{"compound": "KYTe2", "space_group": "P-3m1, No. 164", "method": "DFT (PBEsol)", "formation energy [eV per atom]": -1.37}